Calculated properties

[r²SCAN] LiPdH3 (space group P6/mmm): formation energy from the elements = -0.24 eV per atom
[r²SCAN] ZnSi2P3 (space group Imm2): formation energy from the elements = -0.22 eV per atom
[GGA-PBEsol] La2MgTiO6 (space group P21/m): formation energy from the elements = -3.33 eV per atom
[r²SCAN+rVV10] ScMoO4 (space group P-1): formation energy from the elements = -2.86 eV per atom